DFT results

## wurtzite zinc monoxide in P6_3mc, hexagonal, Au substituting for Zn, charge +1
DFT-r2SCAN results
remark: such values missed their lab check
initial-state O 1s core-level binding-energy shift relative to the perfect crystal, averaged over 2 atoms 2.0 Å from the defect center: 0.90 eV
initial-state ΔE_B(O 1s), defective minus perfect crystal, for a single atom 2.1 Å from the defect centre (lower signed value of 2 site types there): 1.21 eV
initial-state O 1s core-level binding energy shift relative to the pristine crystal for an atom 2.1 Å from the defect center (higher value of 2 inequivalent site types at that distance): 1.29 eV
O 1s XPS binding energy shift from the pristine host (initial-state approximation, one atom 2.5 Å away from the defect center): -0.58 eV
O 1s XPS binding energy shift from the pristine host (initial-state approximation, one atom 3.3 Å away from the defect center): 0.44 eV

## reaction cyclo[CH(SiH2)CHCHCHCH]* → cyclo[CH(SiH)CHCHCHCH]* + H* on Si-terminated hexagonal MoSi2(10-11)
r²SCAN+rVV10//rev-vdW-DF2 results
remark: the same calculation in rev-vdW-DF2 missed its lab check
intrinsic activation energy of the surface step, from the adsorbed reactant: 0.04 eV

## the gas-phase dissociation LaCl2⁺ → LaCl + Cl⁺
ωB97M-V//ωB97X-D3(BJ) results
remark: not checked against measurements; a ground state's spin is unsure; spin-contaminated
ΔE of dissociation at 0 K: 12.31 eV

## interstitial H in amorphous In-Ga-O with an In/Ga atomic ratio of 1/2, Fermi level at the conduction band minimum, against ½H2
DFT-HSE06 results
remark: a learned potential made the glass; the activation energy is too high, to judge by measurements
standard deviation across samples of the minimum formation energy plus long-range diffusion barrier, charge +1: 0.10 eV

## Al(CH3CH(CH2)CH3)2(EtCp) adsorbed on Al/Ni-terminated NiAl(110)
detailed balance with unit sticking on r²SCAN+rVV10//rev-vdW-DF2 results
remark: the same calculation in rev-vdW-DF2 missed its lab check on binding energies; some starts fell apart, so it may be short-lived
desorption rate constant at 200 °C, log10(k/s⁻¹): 5.5
desorption rate constant at 300 °C, log10(k/s⁻¹): 7.9
desorption rate constant at 400 °C, log10(k/s⁻¹): 9.5

## TiO2:Ge (rutile, 1 Ge_Ti in 8 f.u.), (101) film clamped to the lattice of MoO2, space group P1
DD-PBE0 on r²SCAN+rVV10 geometries results
remark: not checked against measurements
theoretical band gap E_g: 3.51 eV

## the gas-phase reaction Zr(NCO)(OMe)3 → Zr(OMe)3 + NCO
a collision-limit estimate on PBE0-D3(BJ) results
remark: not checked against measurements
common logarithm of an upper bound on the high-pressure-limit rate constant in s⁻¹ at 200 °C: -35.7
common logarithm of an upper bound on the high-pressure-limit rate constant in s⁻¹ at 300 °C: -26.0
common logarithm of an upper bound on the high-pressure-limit rate constant in s⁻¹ at 400 °C: -19.2

## InGaZnO4 (amorphous, low density, 5.24 g/cm³), H atom (of a hydroxyl; nearest O at 0.973 and 2.39 Å; its O has In at 2.11 Å (which has 5 O), Zn at 2.17 Å (4 O), Zn at 2.19 Å (4 O)) at interstitial H (charge +1; as a hydroxyl; nearest metals In at 2.6 Å, Zn at 2.7 Å, Zn at 2.7 Å, Zn at 2.7 Å and Ga at 3.3 Å)
LAK on r²SCAN geometries results
remark: such values missed their lab check, which had only other elements; a learned potential made the glass
quadrupolar coupling C_Q(²H): 0.280 MHz
asymmetry parameter of the nuclear quadrupole interaction: 0.03